Cu2HfSe3 (space group P21/m)
functional: r2SCAN meta-GGA
formation energy: -0.84 eV per atom

GaB3N2P2 (space group Cm), neutral P vacancy (V_P) (next to 2 B), relative to the pure elements, supercell of 32 atoms
functional: PET-OMat-S (machine-learned potential)
remark: doubtful: it includes the strain energy of another functional's geometry
formation energy: 1.24 eV

NbSn2S6 (space group R-3), sheet, 2 layers
functional: r²SCAN+D3(BJ)
density of states within about 0.2 eV of the Fermi level: 0.222 states/eV per atom

Ca2Pt3PdZn4 (space group P-4m2), Au atom occupying a Zn lattice site (Au_Zn) (site 2 of 3), 1 of 16 replaced
functional: PET-OMat-S (machine-learned potential)
substitution energy: 0.56 eV